| Crystal | System | Theory | Remark | BE(Zn 2p3/2) relative to E_vac of the surface prior to adsorption (single-line experimental calibration) [eV] |
|---|---|---|---|---|
| hydroxyl-terminated wurtzite ZnO(0001) with bridging OH at a surface density of 5.6 nm⁻² | surface Zn atom (bonded to 5 O; 1.0 Å below the adsorbate-free surface's top heavy atom; one of 2 alike) beside the adsorbed product of the step OH* + aniline → NHPh* + H2O, surface coverage 0.92 nm⁻² | HSE06 ΔSCF on r2SCAN+rVV10 geometries | the slab has an unscreened polarization field; the slab's own field lowers the top's lines by roughly 0.2 eV against the substrate's; its calibration, in a metal, may not carry over; the product may have lower forms | 1024.20 |
| bare a-InGaZnO₄ surface | surface Zn atom (bonded to 3 O, and to S of the adsorbate; 1.5 Å below the adsorbate-free surface's top heavy atom; one of 2 alike) beside reacted EtSH (split into C2H5S (on Zn) and H (on O)), surface coverage 0.86 nm⁻² | r2SCAN ΔSCF on r2SCAN+rVV10 geometries | its lab check passed, but had no case like this; one small patch, and a learned potential made the glass; its calibration, in a metal, may not carry over; other products may be lower | 1027.30 |